DFT results

dititanium trioxide (P$\bar{1}$) by r2SCAN+U -> magnetic moment 0.00 μB per atom